Calculated properties

Q: What does DFT-HSE06 give for Cs4LiInSn3 [Cc]?
A: The computed energy band gap is 1.11 eV.

Task: estimate the r2SCAN+rVV10 result for GeSTe [P-1].
Answer: computed energy band gap 1.28 eV

Task: estimate the DFT-r2SCAN result for BaBiF7Sn [P-1].
Answer: computed energy band gap 4.04 eV

Q: What does DFT-HSE06 give for BaCdO2 [P4/mmm]?
A: The computed energy band gap is 0.00 eV.

Q: What does DFT-r2SCAN give for SrYPd2Bi3 [P21/m]?
A: The computed energy band gap is 0.00 eV.

Q: What does DFT-r2SCAN give for BaYCuO3 [C2/c]?
A: The computed energy band gap is 2.22 eV.

Q: What does r2SCAN+rVV10 give for F8GeHf [P2_1/c]?
A: The computed energy band gap is 6.23 eV.

Task: estimate the DFT-r2SCAN result for CuNiO3 [Imm2].
Answer: computed energy band gap 0.00 eV

Q: What does DD-r2SCANH with spin-orbit coupling give for B2Be3O11Sc2Sr2 [I-4m2]?
A: The computed energy band gap is 7.26 eV.

Q: What does DFT-HSE06 give for Fe5GeO8 [F-43m]?
A: The computed energy band gap is 0.89 eV.

Measurements on CdO (Fm-3m) find an optical gap of 2.3 eV (direct).
Q: What does DFT-HSE06 give for zincblende CdO?
A: The computed energy band gap is 0.99 eV.

Task: estimate the DFT-r2SCAN result for Be37P26Si5 [C222].
Answer: computed energy band gap 0.93 eV

Task: estimate the r2SCAN+rVV10 result for CO4Si [C2].
Answer: computed energy band gap 6.22 eV

Experiment gives As2Mg3 (cubic, Ia-3) a band gap of 2.6 eV.
Task: estimate the DFT-HSE06 result for beta-As2Mg3.
Answer: computed energy band gap 1.53 eV

Q: What does r2SCAN+rVV10 give for Co5P2Si [Pbam]?
A: The computed energy band gap is 0.00 eV.

Task: estimate the DFT-HSE06 result for Zr3NS4O17F5 [P1].
Answer: computed energy band gap 3.16 eV

Q: What does DFT-r2SCAN give for BFe2P [P2_1]?
A: The computed energy band gap is 0.00 eV.

Q: What does DFT-r2SCAN give for BC2V3 [C2]?
A: The computed energy band gap is 0.00 eV.

Task: estimate the r2SCAN+rVV10 result for Cu4AlP2 [Pmm2].
Answer: computed energy band gap 0.00 eV

Q: What does DFT-HSE06 give for Ge2O7Sr3 [I4/mmm]?
A: The computed energy band gap is 3.38 eV.

Q: What does DFT-HSE06 give for SrCoN [Cmcm]?
A: The computed energy band gap is 0.65 eV.

Task: estimate the rev-vdW-DF2 result for PdGeS3 [Pbam].
Answer: computed energy band gap 1.29 eV

Q: What does r2SCANh give for C2Sr-II [C2/c]?
A: The computed energy band gap is 3.28 eV.

Q: What does DFT-HSE06 give for TlInO4H2 [R-3m]?
A: The computed energy band gap is 2.43 eV.

Q: What does GW (G₀W₀@r2SCAN) give for CdK4P2 [R-3m] (start: r²SCAN)?
A: The computed energy band gap is 1.92 eV.

Q: What does DFT-HSE06 give for VSe [R-3m]?
A: The computed energy band gap is 2.26 eV.

Q: What does DFT-r2SCAN give for CaIr2O5 [P4_2/mnm]?
A: The computed energy band gap is 0.00 eV.

Task: estimate the DFT-r2SCAN result for C2PbSiTi4 [P-6m2].
Answer: computed energy band gap 0.00 eV

Q: What does r2SCAN+U give for MnO3Po [Pbca]?
A: The computed energy band gap is 1.70 eV.

Task: estimate the DFT-r2SCAN result for O6Sc3Tm [P2_1/m] (remark: 4f levels left out).
Answer: computed energy band gap 4.68 eV

Q: What does DFT-HSE06 give for K2O7Ru2Sr [I4/mmm]?
A: The computed energy band gap is 1.87 eV.

Q: What does DFT-r2SCAN give for Co8Sc5Sn3 [Pm-3m]?
A: The computed energy band gap is 0.00 eV.